DFT results

| Formula | System | Functional | Remark | Result |
|---|---|---|---|---|
| clean, 2×1-reconstructed (001) face of silicon | band of the Si-H stretch of SiH bonded to two Cl and Ge (one mode per cell) at the reacting site after the step SiH2Cl2(g) → SiHCl2* + H* (at the two atoms of one dimer (bare Si and bare Ge)), 2.4 nm² supercell | r²SCAN+rVV10 | the product may have lower forms | harmonic frequency ω 2213 cm-1; anharmonic frequency (Morse estimate) 2132 cm-1; harmonic wavenumber with deuterium substituted for hydrogen 1592 cm-1 |
| (101)-oriented alpha-cristobalite SiO2 with 4.9 Q3 Si-OH surface sites per nm² | band of the bend of OH bonded to Si (one mode per cell) at the reacting site after the step O-HfCl3* + H2S → O-HfCl2(SH)* + HCl (earlier: HfCl4 binds at O-H and loses Cl as HCl), 1.6 nm² supercell | rev-vdW-DF2 | such values missed their lab check in r2SCAN+rVV10; the product may have lower forms | harmonic frequency ω 1006 cm-1 |